[PET-OMAD-S (machine-learned potential)] ScCdPt2In2 in P-4m2: G_H = 17.77 GPa, VRH-averaged elastic modulus E = 50.26 GPa, C11 = 123.8 GPa, C12 = 87.48 GPa, C13 = 81.94 GPa, C33 = 123.7 GPa
[GGA-PBEsol] Ga4PAsSb2 in P-4m2: G_H = 35.09 GPa, VRH-averaged elastic modulus E = 88.17 GPa, C11 = 111.3 GPa, C12 = 26.97 GPa, C13 = 43.08 GPa, C33 = 93.52 GPa
[SevenNet-0 (machine-learned potential)] CdCoNiPb in F-43m: G_H = 16.47 GPa, VRH-averaged elastic modulus E = 47.06 GPa, C11 = 116.1 GPa, C12 = 106.4 GPa, C44 = 34.95 GPa, VRH Poisson's ratio = 0.428
[GGA-PBEsol] zinc metatitanate (ZnTiO3) in Cmc21: G_H = 63.57 GPa, VRH-averaged elastic modulus E = 168.4 GPa, energy relative to the R-3 phase = 58.62 meV per atom, VRH Poisson's ratio = 0.325, polycrystalline longitudinal sound velocity = 6.921 km s⁻¹
[GFN1-xTB (tight binding)] HfV3C4 in Pm-3m: G_H = 113.3 GPa, VRH-averaged elastic modulus E = 291.7 GPa, C11 = 493.8 GPa, C12 = 95.65 GPa, C44 = 76.28 GPa, VRH Poisson's ratio = 0.287
[PET-MAD-S 1.6 (machine-learned potential)] MgGaTlSe2Te2 in C2: G_H = 16.30 GPa, VRH-averaged elastic modulus E = 41.35 GPa, VRH Poisson's ratio = 0.269, polycrystalline longitudinal sound velocity = 3.063 km s⁻¹, speed of sound (shear waves, polycrystal) = 1.723 km s⁻¹, elastic-constant Debye temperature T_D = 182.2 K
[PET-OMAD-S (machine-learned potential)] ordered PbS0.6Se0.4 in C2/m: G_H = 24.46 GPa, VRH-averaged elastic modulus E = 63.27 GPa, VRH Poisson's ratio = 0.293, polycrystalline longitudinal sound velocity = 3.234 km s⁻¹, speed of sound (shear waves, polycrystal) = 1.749 km s⁻¹, elastic-constant Debye temperature T_D = 194.2 K
[GGA-PBEsol] CaAl2Ge2O8 in P-3: G_H = 38.84 GPa, VRH-averaged elastic modulus E = 102.7 GPa, C11 = 171.0 GPa, C12 = 82.42 GPa, C13 = 54.99 GPa
[SevenNet-0 (machine-learned potential)] CsKS2 in Imm2: G_H = 5.26 GPa, VRH-averaged elastic modulus E = 14.02 GPa, VRH Poisson's ratio = 0.332, polycrystalline longitudinal sound velocity = 2.939 km s⁻¹, speed of sound (shear waves, polycrystal) = 1.474 km s⁻¹, elastic-constant Debye temperature T_D = 143.4 K
[EAM (force field)] NiPt5Co2 in I4/mmm: G_H = 72.00 GPa, VRH-averaged elastic modulus E = 197.2 GPa, highest phonon frequency at q = 0 for the cell used in the calculation = 225.8 1/cm, mixing energy relative to Ni3Co and Pt3Co in the Pm-3m structure = -45.56 meV per atom, VRH Poisson's ratio = 0.370, polycrystalline longitudinal sound velocity = 4.413 km s⁻¹
[PET-OMAD-S (machine-learned potential)] PtRhCuAl3 in Pmm2: G_H = 24.30 GPa, VRH-averaged elastic modulus E = 68.79 GPa, VRH Poisson's ratio = 0.415, polycrystalline longitudinal sound velocity = 4.684 km s⁻¹, speed of sound (shear waves, polycrystal) = 1.781 km s⁻¹, elastic-constant Debye temperature T_D = 238.8 K
[PET-OMat-S (machine-learned potential)] Zr2MnVPt4 in Cmmm: G_H = 72.61 GPa, VRH-averaged elastic modulus E = 185.0 GPa, VRH Poisson's ratio = 0.274, polycrystalline longitudinal sound velocity = 4.124 km s⁻¹, speed of sound (shear waves, polycrystal) = 2.301 km s⁻¹, elastic-constant Debye temperature T_D = 301.6 K
[GGA-PBEsol] CsInS2 in I-4m2: G_H = 18.87 GPa, VRH-averaged elastic modulus E = 47.88 GPa, C11 = 76.27 GPa, C12 = 8.46 GPa, C13 = 21.53 GPa
[r²SCAN] Zr2HfGeO8 in I-4: G_H = 54.02 GPa, VRH-averaged elastic modulus E = 149.9 GPa, highest phonon frequency at q = 0 for the cell used in the calculation = 762.8 1/cm, mixing energy relative to ZrGeO4 and ZrHfO4 in the I41/a structure = -11.77 meV per atom, VRH Poisson's ratio = 0.388
[PET-OMat-S+D3(BJ) (machine-learned potential)] RbCuTe in P63/mmc: G_H = 20.29 GPa, VRH-averaged elastic modulus E = 50.15 GPa, C11 = 79.75 GPa, C12 = 27.35 GPa, C13 = 13.38 GPa, C33 = 39.49 GPa
[SevenNet-l3i5+D3(BJ) (machine-learned potential)] monocalcium aluminate (CaAl2O4) in Fd-3m: G_H = 42.59 GPa, VRH-averaged elastic modulus E = 117.3 GPa, C11 = 182.5 GPa, C12 = 148.2 GPa, C44 = 76.96 GPa, VRH Poisson's ratio = 0.378
[rVV10] SrPb2O2I2 in C2/m: G_H = 12.88 GPa, VRH-averaged elastic modulus E = 33.49 GPa, VRH Poisson's ratio = 0.300, polycrystalline longitudinal sound velocity = 2.637 km s⁻¹, speed of sound (shear waves, polycrystal) = 1.411 km s⁻¹
[PET-OMat-S (machine-learned potential)] ordered ZnSe0.125Te0.875 in P-4m2: G_H = 20.55 GPa, VRH-averaged elastic modulus E = 53.34 GPa, C11 = 77.06 GPa, C12 = 19.59 GPa, C13 = 35.48 GPa, C33 = 60.39 GPa
[PET-OMAD-S (machine-learned potential)] Hf2In in P63/mmc: G_H = 50.82 GPa, VRH-averaged elastic modulus E = 131.8 GPa, C11 = 185.2 GPa, C12 = 98.72 GPa, C13 = 45.72 GPa, C33 = 223.8 GPa
[GGA-PBEsol] Ru7Cu in Fm-3m: G_H = 164.6 GPa, VRH-averaged elastic modulus E = 420.6 GPa, C11 = 483.9 GPa, C12 = 230.1 GPa, C44 = 196.0 GPa, VRH Poisson's ratio = 0.277
[r²SCAN] K2PtCl6-type potassium hexahydridosilicate: G_H = 12.94 GPa, VRH-averaged elastic modulus E = 32.24 GPa, C11 = 36.83 GPa, C12 = 13.34 GPa, C44 = 13.80 GPa
[GGA-PBEsol] Ag2GaAlO4 in Pnnm: G_H = 56.35 GPa, VRH-averaged elastic modulus E = 151.6 GPa, VRH Poisson's ratio = 0.345, polycrystalline longitudinal sound velocity = 5.907 km s⁻¹, speed of sound (shear waves, polycrystal) = 2.872 km s⁻¹
[B3LYP+SOC] BeAlGaTe3Se in P1: G_H = 24.91 GPa, VRH-averaged elastic modulus E = 60.66 GPa, highest phonon frequency at q = 0 for the cell used in the calculation = 431.6 1/cm, mixing energy relative to BeAl2Te3Se and BeGa2Te3Se in the P1 structure = 1.040 meV per atom, VRH Poisson's ratio = 0.218, polycrystalline longitudinal sound velocity = 3.843 km s⁻¹
[PET-OMat-S (machine-learned potential)] NbRuRhPt in Pmmm: G_H = 149.1 GPa, VRH-averaged elastic modulus E = 374.6 GPa, VRH Poisson's ratio = 0.257, polycrystalline longitudinal sound velocity = 5.804 km s⁻¹, speed of sound (shear waves, polycrystal) = 3.321 km s⁻¹, elastic-constant Debye temperature T_D = 444.3 K